Simulation summary

[r2SCAN with independent particles and HSE06's gap, at 589 nm] Cs2AuPO4 (C2/m), gap: HSE06, wavelength: 589, thickness: 500: n at 589 nm (for ħω < direct Eg) = 1.83, birefringence at 589 nm (if below the direct band gap) = 0.306
[r2SCAN with independent particles and HSE06's gap, at 589 nm] zincblende BAs, gap: HSE06, wavelength: 589, thickness: 500: n at 589 nm (for ħω < direct Eg) = 3.06, birefringence at 589 nm (if below the direct band gap) = 0.000
[r2SCAN with independent particles and HSE06's gap, at 589 nm] Li2C2O4 (P21/c), gap: HSE06, wavelength: 589, thickness: 500: n at 589 nm (for ħω < direct Eg) = 1.66, birefringence at 589 nm (if below the direct band gap) = 0.227
[r2SCAN with independent particles and HSE06's gap, at 589 nm] NaAsP2O7 (P1), gap: HSE06, wavelength: 589, thickness: 500: n at 589 nm (for ħω < direct Eg) = 1.74, birefringence at 589 nm (if below the direct band gap) = 0.043
[r2SCAN with independent particles and G0W0's gap, at 589 nm] Ta2O3Cl3 (Pmmm), gap: G0W0, wavelength: 589, thickness: 500: n at 589 nm (for ħω < direct Eg) = 1.91, birefringence at 589 nm (if below the direct band gap) = 0.212
[r2SCAN with independent particles and G0W0's gap, at 589 nm] Ta2O3Br3 (Pmmm), gap: G0W0, wavelength: 589, thickness: 500: n at 589 nm (for ħω < direct Eg) = 2.04, birefringence at 589 nm (if below the direct band gap) = 0.236